First-principles data

Within HSE06 hybrid DFT, Si-site Mo (MoSi) in 3C-silicon carbide (F4̄3m) (3C polytype, charge 0, spin 1, about Td symmetry, nucleus: C with 4 Si at 1.88 to 1.89 Å, 4.78 Å from the atom with the most spin, mean of 12 alike) is found to have a smallest-magnitude principal value of the ¹³C hyperfine tensor of 1.58 MHz, a ¹³C hyperfine tensor eigenvalue with the second-largest absolute value of 1.63 MHz, a largest-magnitude principal value of the ¹³C hyperfine tensor of 2.34 MHz and a core contribution to A_iso(¹³C) of -0.04 MHz.